(101) surface of α-cristobalite SiO2 with a single-silanol density of 4.9 nm⁻², C atom (in C2H7NSSb; bonded to 3 H and N; one of 2 alike) of the adsorbed product of the step O-Sb(NMe2)2* + H2S → O-Sb(NMe2)(SH)* + HNMe2 (earlier: Sb(NMe2)3 binds at O-H and loses NMe2 as HNMe2), θ = 0.61 nm⁻² by r2SCAN on r2SCAN+rVV10 geometries (remark: the product may have lower forms; less sure, as electrons probably drifted into a level that the hole pulls down) => Bader atomic charge q(C) in the core-hole final state, hole charge counted -0.77 e, change in adsorbate Bader electron population from the ground state to the core-hole state (overestimates electron transfer) 0.09
bare β-Si3N4(0001), C atom (bonded to 3 H and Si, and to Si of the surface) of intact adsorbed SiMe4, coverage 0.67 per nm² by r2SCAN on r2SCAN+rVV10 geometries (remark: the surface is metastable, as it has a lower form; at best metastable, as a reacted form is lower) => net Bader charge of the carbon atom in the ground state -1.19 e, Bader atomic charge q(C) in the core-hole final state, hole charge counted -1.67 e, change in adsorbate Bader electron population from the ground state to the core-hole state (overestimates electron transfer) 0.22